Crystal; Symmetry; System; Functional; Remark; Result
bare GaN(10-10) surface; -; "C atom (bonded to H and 2 C, and to Ga of the surface; one of 2 alike) of intact adsorbed MgCp2, coverage 1.01 per nm²"; PBEsol ΔSCF on r2SCAN+rVV10 geometries; "not checked against measurements; partly dissociated, with a bond stretched by over 18%"; shift in carbon 1s binding energy from that of carbon bonded to H, 2 C and Mg in gaseous bis(cyclopentadienyl)magnesium -0.64 eV
bare RuAl(110) surface; -; "C atom (bonded to 3 H and C; one of 2 alike) of intact adsorbed iPrOH, coverage 1.00 per nm²"; PBEsol ΔSCF on r2SCAN+rVV10 geometries; not checked against measurements; core-level C 1s binding-energy shift (relative to C bonded to 3 H and C in gaseous iPrOH, a mean over 2 such atoms, after adding the adsorbate-free surface's work function) -1.14 eV
bare β-Si3N4(0001); -; C atom (bonded to N and 3 C) of intact adsorbed Ta(NtBu)(NEt2)3, coverage 0.67 per nm²; HSE06 ΔSCF on r2SCAN+rVV10 geometries; "not checked against measurements; the surface is metastable, as it has a lower form"; core-level C 1s binding-energy shift (relative to C bonded to N and 3 C in gaseous Ta(NtBu)(NEt2)3) 1.03 eV
α-cristobalite SiO2(101) surface with 4.9 single silanol groups per nm²; -; "C atom (in C6H20GeHfN3O3; bonded to 3 H and N; one of 6 alike) of the adsorbed product of the step Ge-O-H* + Hf(NMe2)4 → Ge-O-Hf(NMe2)3* + HNMe2 (earlier: GeCl4 binds at O-H and loses Cl as HCl, then H2O replaces the grafted group's Cl with OH, releasing HCl (three times)), coverage 0.61 per nm²"; HSE06 ΔSCF on r2SCAN+rVV10 geometries; "not checked against measurements; the product may have lower forms"; core-level shift of C 1s, referenced to C bonded to 3 H and N in isolated Hf(NMe2)4, mean of 8 such atoms -0.31 eV
bixbyite-phase In2O3(111) after hydroxylation, with 3.4 OH/nm² in bridging positions; -; "C atom (in C2H6InO; bonded to 3 H and O) of the adsorbed product of the step O-InMe2* + H2O2 → O-InMe(OMe)* + H2O (earlier: InMe3 binds at O-H and loses Me as CH4), coverage 0.56 per nm²"; r2SCAN ΔSCF on r2SCAN+rVV10 geometries; "not checked against measurements; the product may have lower forms"; "ΔEB(C 1s) relative to gas-phase TMIn (C bound to 3 H and In) 1.14 eV; ground-state (initial-state) contribution to the C 1s binding-energy shift relative to C bonded to 3 H and In in gaseous InMe3 1.31 eV; relaxation contribution to the C 1s BE shift relative to C bonded to 3 H and In in the free InMe3 molecule -0.17 eV"
(2×2)-O_fcc/Ir(111) at θ_O = 0.25; -; "C atom (in C9H15Pt; bonded to H, 2 C and Pt, and to Ir of the surface) of the adsorbed product of the step Pt(MeCp)Me3 → C9H15Pt* + H* (Pt(MeCp)Me3 dissociates at a C-H bond of the ring's methyl), coverage 0.98 per nm²"; PBEsol ΔSCF on r2SCAN+rVV10 geometries; "not checked against measurements; the product may have lower forms"; core-level C 1s binding-energy shift (relative to C bonded to H, 2 C and Pt in gaseous Pt(MeCp)Me3, C-C 1.43 Å, C-Pt 2.33 Å, after adding the adsorbate-free surface's work function) 0.05 eV
bare monoclinic HfO2(-111); -; "C atom (bonded to 3 H and Pt; one of 2 alike) of intact adsorbed Pt(MeCp)Me3, coverage 0.76 per nm²"; HSE06 ΔSCF on r2SCAN+rVV10 geometries; not checked against measurements; core-level C 1s binding-energy shift (relative to C bonded to 3 H and Pt in gaseous Pt(MeCp)Me3) 0.05 eV
bare (110)-oriented tungsten surface; -; "C atom (bonded to H and 2 C, and to W of the surface; C-C 1.45 to 1.46 Å, C-surface W 2.19 Å; one of 2 alike) of intact adsorbed pyridine, coverage 0.88 per nm²"; r2SCAN ΔSCF on r2SCAN+rVV10 geometries; not checked against measurements; "core-level C 1s binding-energy shift (relative to C bonded to H and 2 C in gaseous pyridine, the lower in binding energy of 2 such, after adding the adsorbate-free surface's work function) -1.84 eV; initial-state part of the C 1s shift (relative to C bonded to H and 2 C in gaseous pyridine, the lower in binding energy of 2 such, after adding the adsorbate-free surface's work function) 1.04 eV; final-state (screening) part of the C 1s shift (relative to C bonded to H and 2 C in gaseous pyridine, the lower in binding energy of 2 such, after adding the adsorbate-free surface's work function) -2.88 eV"
bare Ge(100), with buckled dimers (p(2×2)); -; "C atom (in CH3; bonded to 3 H, and to Ge of the surface) of the adsorbed product of the step AlMe2(OiPr) → AlMe(OiPr)* + Me*, coverage 0.78 per nm²"; r2SCAN ΔSCF on r2SCAN+rVV10 geometries; "not checked against measurements; the product may have lower forms"; "chemical shift of the carbon 1s binding energy relative to carbon bound to 3 H and Al in dimethylaluminium isopropoxide vapour -0.95 eV; initial-state part of the C 1s shift (relative to C bonded to 3 H and Al in gaseous AlMe2(OiPr)) 1.36 eV; core-hole screening (final-state) term of the C 1s binding energy shift w.r.t. C with 3 H and one Al neighbors in gas-phase DMAI -2.31 eV"
bare (111)-oriented copper surface; -; "C atom (in C6H5CoO; bonded to H, 2 C and Co; one of 5 alike) of the adsorbed product of the step CoCp(CO)2 → Co(C5H5)(CO)* + CO*, coverage 1.14 per nm²"; r2SCAN ΔSCF on r2SCAN+rVV10 geometries; "not checked against measurements; not fully relaxed in its magnetic state; the product may have lower forms"; "core-level C 1s binding-energy shift (relative to C bonded to H, 2 C and Co in gaseous CoCp(CO)2, after adding the adsorbate-free surface's work function) -1.74 eV; initial-state part of the C 1s shift (relative to C bonded to H, 2 C and Co in gaseous CoCp(CO)2, after adding the adsorbate-free surface's work function) 0.59 eV; final-state (screening) part of the C 1s shift (relative to C bonded to H, 2 C and Co in gaseous CoCp(CO)2, after adding the adsorbate-free surface's work function) -2.33 eV"
4H-SiC; P63mc, hexagonal; Ti-P pair (Ti_{Si}–P_{Si}), 4H polytype, charge +1, on the Si site with 4 C at 1.88 to 1.89 Å, atom: C with 1 P at 1.78 Å, 2 Si at 1.90 Å and 1 Ti at 2.05 Å, 1.8 Å from the defect; HSE06 ΔSCF on r2SCAN geometries; such values missed their lab check; "C 1s binding energy shift with respect to the corresponding site in the pristine bulk 0.60 eV; C 1s core-level binding energy shift relative to the average over C sites in the perfect crystal 0.58 eV"
hydroxylated (-111) surface of monoclinic ZrO2 with 4.5 bridging OH groups per nm²; -; "C atom (bonded to 3 H and C; one of 2 alike) of intact adsorbed acetone, coverage 0.75 per nm²"; r2SCAN ΔSCF on r2SCAN+rVV10 geometries; "not checked against measurements; a bond of the surface opens"; "C 1s CLS referenced to C bonded to 3 H and C in the free acetone molecule -1.53 eV; initial-state part of the C 1s shift (relative to C bonded to 3 H and C in gaseous acetone) -0.26 eV; final-state (screening) part of the C 1s shift (relative to C bonded to 3 H and C in gaseous acetone) -1.27 eV"
anatase TiO2(101) fluorinated to 5.2 terminal and 5.2 bridging F per nm²; -; "C atom (bonded to 3 H and C; C-C 1.48 Å) of intact adsorbed acetylacetone (enol), coverage 0.86 per nm²"; PBEsol ΔSCF on r2SCAN+rVV10 geometries; "not checked against measurements; a bond of the surface opens"; C 1s core-level shift (CLS) referenced to the C atom bonded to 3 H and one C, 1.49 Å from the adjacent heavy atom, in an isolated acetylacetone molecule 0.79 eV
TiN(111) with NH adsorbed at 100% of the lattice positions that the next N atoms would occupy; -; "C atom (in C8H24N4Ta; bonded to 3 H and N; one of 8 alike) of the adsorbed product of the step N-H* + Ta(NMe2)5 → N-Ta(NMe2)4* + HNMe2, coverage 1.08 per nm²"; r2SCAN ΔSCF on r2SCAN+rVV10 geometries; "not checked against measurements; an idealized termination; the product may have lower forms; the hole is probably overscreened in this small cell"; "C 1s BE shift (adsorbate-free surface WF added, ref. C bonded to 3 H and N in PDMAT gas) -1.97 eV; final-state (screening) part of the C 1s shift (relative to C bonded to 3 H and N in gaseous Ta(NMe2)5, after adding the adsorbate-free surface's work function) -1.36 eV"
SiO2/4H-SiC(11-20) interface; -; "C atom (bonded to 1 C at 1.58 Å and 3 Si at 1.89 to 1.96 Å; 1.7 Å from the defect's centre; 3.7 Å into the 4H-SiC from the interface) at a Si vacancy (charge -1; spin moment 1 μB; 2.2 Å into the 4H-SiC from the interface) in a stack"; HSE06 ΔSCF; "atoms' shifts narrowly missed their lab check; one small model of the interface; the mean of any spin-split line; includes a wider rearrangement of the stack; atoms move off their sites"; ΔBE (C 1s, same atom, with defect minus without) 0.30 eV
bare (0001)-oriented ruthenium surface; -; "C atom (bonded to 3 H and N; one of 4 alike) of intact adsorbed Hf(NEtMe)4, coverage 0.63 per nm²"; PBEsol ΔSCF on r2SCAN+rVV10 geometries; not checked against measurements; core-level C 1s binding-energy shift (relative to C bonded to 3 H and N in gaseous Hf(NEtMe)4, a mean over 4 such atoms, after adding the adsorbate-free surface's work function) -0.31 eV
bare In0.5Ga0.5As(110) surface; -; C atom (bonded to 2 H, C and S) of intact adsorbed EtSH, coverage 0.69 per nm²; PBEsol ΔSCF on r2SCAN+rVV10 geometries; "not checked against measurements; the alloy is an ordered stand-in"; ΔBE(C 1s) relative to C bonded to 2 H, C and S in gaseous C2H5SH -1.11 eV
F-terminated Si(100)-(2×1) (one F per dimer atom); -; "C atom (in C9H17HfN2; bonded to 3 H and N; one of 4 alike) of reacted HfCp(NMe2)3 (split into C9H17FHfN2 (with F from the slab, with no bond to the surface) and C2H6N (on Si)), coverage 0.85 per nm²"; PBEsol ΔSCF on r2SCAN+rVV10 geometries; "not checked against measurements; other products may be lower"; carbon 1s binding energy relative to that of C bonded to 3 H and one N in cyclopentadienyl tris(dimethylamino)hafnium vapour 0.44 eV
ordered Hf0.5Zr0.5O2; Pc, monoclinic; W-C pair (W_{Hf}–C_{O}), polar orthorhombic phase, Hf and Zr in alternate (001) planes, charge -2, on the O site with 2 Hf at 2.13 to 2.25 Å and 2 Zr at 2.13 to 2.26 Å, atom: C with 1 W at 1.87 Å, 2 Zr at 2.19 to 2.26 Å and 1 Hf at 2.25 Å, part of the defect; PBEsol ΔSCF on r2SCAN geometries; such values missed their lab check; C 1s core-level binding energy shift relative to substitutional C on the O site in charge state -2 1.05 eV
Mo(110), with half a layer of O in threefold hollows (2×1); -; "C atom (in C13H17HfO; bonded to 3 C and Hf; one of 2 alike) of reacted Hf(MeCp)2Me(OMe) (split into C13H17HfO (on Mo and O) and CH3 (on Mo)), coverage 0.55 per nm²"; RPBE ΔSCF on r2SCAN+rVV10 geometries; "not checked against measurements; other products may be lower"; core-level C 1s binding-energy shift (relative to C bonded to 3 C and Hf in gaseous Hf(MeCp)2Me(OMe), after adding the adsorbate-free surface's work function) -0.07 eV
bare (0001)-oriented cobalt surface; -; C atom (bonded to N and 2 C, and to Co of the surface) of intact adsorbed benzotriazole, coverage 1.19 per nm²; r2SCAN ΔSCF on r2SCAN+rVV10 geometries; not checked against measurements; "core-level C 1s binding-energy shift (relative to C bonded to N and 2 C in gaseous benzotriazole, 1.38, 1.40 and 1.41 Å from its heavy neighbours, after adding the adsorbate-free surface's work function) -0.74 eV; initial-state part of the C 1s shift (relative to C bonded to N and 2 C in gaseous benzotriazole, 1.38, 1.40 and 1.41 Å from its heavy neighbours, after adding the adsorbate-free surface's work function) 2.14 eV; final-state (screening) part of the C 1s shift (relative to C bonded to N and 2 C in gaseous benzotriazole, 1.38, 1.40 and 1.41 Å from its heavy neighbours, after adding the adsorbate-free surface's work function) -2.88 eV"
amorphous Ta2O5 with 4.7 OH groups/nm²; -; "C atom (in C4H10Al; bonded to 2 H, C and Al; one of 2 alike) of the adsorbed product of the step O-H* + AlEt3 → O-AlEt2* + C2H6, coverage 0.79 per nm²"; r2SCAN ΔSCF on r2SCAN+rVV10 geometries; "not checked against measurements; one small patch, and a learned potential made the glass; the surface is metastable, as it has a lower form; the product may have lower forms"; "C 1s core-level shift vs. C bonded to 2 H, C and Al in gas-phase Al(C2H5)3 -1.90 eV; initial-state contribution to the C 1s core-level shift relative to C bonded to 2 H, C and Al in gaseous AlEt3 -0.95 eV; final-state part of the C 1s CLS vs. C bonded to 2 H, C and Al in gas-phase triethylaluminum -0.95 eV"
clean, distorted cubic TaN(100) surface; -; "C atom (bonded to 2 H, C and Zn, and to Ta of the surface; one of 2 alike) of intact adsorbed ZnEt2, coverage 0.65 per nm²"; RPBE ΔSCF on r2SCAN+rVV10 geometries; "not checked against measurements; the thin slab distorts; the surface is metastable, as it has a lower form; the slab is probably too thin, so it may be 0.4 eV off"; core-level C 1s binding-energy shift (relative to C bonded to 2 H, C and Zn in gaseous ZnEt2, after adding the adsorbate-free surface's work function) -1.52 eV
AlN(0001) with three OH and one H2O per four outermost Al atoms, one on each; -; "C atom (in C2H8N, which has no bond to the surface; bonded to 3 H and N; one of 2 alike) of reacted HNMe2 (turned into C2H8N (with H from the slab, with no bond to the surface)), coverage 1.00 per nm²"; HSE06 ΔSCF on r2SCAN+rVV10 geometries; "not checked against measurements; the slab has an unscreened polarization field; the surface is metastable, as it has a lower form; other products may be lower"; C 1s BE shift from C bonded to 3 H and N in gas-phase Me2NH 0.37 eV